## RbNiCl3 in P63/mmc
r2SCAN+U results
E_f: -1.56 eV atom⁻¹

## Sc2FeBeSi in C2/m
r²SCAN results
E_f: -0.40 eV atom⁻¹

## CoRuF6 in P-1
r2SCAN+U results
E_f: -2.14 eV atom⁻¹

## NaLiSnS3 in Cc
r²SCAN results
E_f: -1.01 eV atom⁻¹

## SrCaFe2O4 in P4/mmm
r2SCAN+U+rVV10 results
E_f: -2.34 eV atom⁻¹

## TlNiCl3 in P6_3/mmc
GGA-PBE results
E_f: -0.82 eV atom⁻¹

## RbVWCl6 in P3m1
r2SCAN+U results
E_f: -1.52 eV atom⁻¹

## ScNbNi2Sn2 in I-42d
GGA-PBE results
E_f: -0.54 eV atom⁻¹

## Ti2IBr3 in Pmn21
r2SCAN+rVV10 results
E_f: -1.24 eV atom⁻¹

## NiZrTiS4 in Cm
r2SCAN+rVV10 results
E_f: -1.46 eV atom⁻¹

## LaPS in Pnma
r²SCAN results
E_f: -1.90 eV atom⁻¹

## CaZrO3 in R-3
r²SCAN results
E_f: -3.58 eV atom⁻¹
observed: CaZrO3 (Pnma): formation enthalpy = -1766.9 kJ/mol (298 K)

## Rb2Ni2F7 in P4/mmm
r2SCAN+U results
E_f: -2.43 eV atom⁻¹

## LaBi2O4I in P4/mmm
r²SCAN results
E_f: -2.05 eV atom⁻¹

## Li2SrMgF6 in P1
HSE results
E_f: -3.50 eV atom⁻¹

## NaHfMnH6 in F-43m
GGA-PBE results
E_f: -0.28 eV atom⁻¹